{"formula": "ordered ZnTe0.2Se0.8", "sg": "R3m", "xc": "HSE06 + spin-orbit coupling", "intrinsic Seebeck coefficient along the a axis at 600 K [uV/K]": -258, "intrinsic Seebeck coefficient along the a axis at 900 K [uV/K]": -203, "intrinsic S_cc(600 K) [uV/K]": -1094, "intrinsic S_cc(900 K) [uV/K]": -778}
{"formula": "Ba2GeAs2", "sg": "P2_1/c", "case": "conduction-band electrons", "xc": "r2SCAN + spin-orbit coupling", "remark": "The undoped crystal's own electrons and holes change the coefficient by 10 μV/K or more up to 10¹⁸ per cm³ at 600 K and up to 10¹⁹ at 900 K, and the second set's often at heavier doping and lower temperature too. Those values hang on the gap, and on giving electrons and holes the same relaxation time. r2SCAN usually makes a gap too narrow. HSE06 gives these bands a gap of 0.91 eV", "(S²σ/τ)_max at T = 300 K [×10¹⁰ W/(m K² s)]": 13, "(S²σ/τ)_max at T = 600 K [×10¹⁰ W/(m K² s)]": 24, "(S²σ/τ)_max at T = 900 K [×10¹⁰ W/(m K² s)]": 31}
{"formula": "MgCd4Te5", "sg": "R3m", "xc": "r2SCAN", "remark": "signs depend on the cell's orientation", "second-order nonlinear coefficient d33 [pm/V]": -52.1, "second-order nonlinear coefficient d22 [pm/V]": 43.9, "second-order nonlinear coefficient d31 [pm/V]": 28.8}
{"formula": "InBi", "sg": "P4/nmm", "xc": "PBEsol + spin-orbit coupling", "phonon energy at which the cumulative resistivity at 77 K reaches 50% of its total [meV]": 5.1}